Simulation summary

| Crystal | Space group | System | Theory | Remark | Result |
|---|---|---|---|---|---|
| GeSi₂O₆ | C2 | N-for-O substitution (N_O) (site 1 of 3), 2.78% N | GGA-PBE | - | total magnetization of the cell 1 μ_B; max. atomic spin moment ms 0.542 μ_B |
| ordered In₁.₅Al₀.₅O₃ | Cm | - | GGA-PBE | - | hole conductivity effective mass (directional harmonic mean) 1.661 mₑ |
| Sr2Ca2SiGe | Pmn21 | (100) surface, 7.4 Å film | GGA-PBE | doubtful: it includes the strain energy of another functional's geometry | γ_surf 0.8 J m⁻² |
| Ga₂AlN₃ | Immm | (010) face, 8.3 Å film | LDA | doubtful: it includes the strain energy of another functional's geometry | γ_surf 1.4 J m⁻² |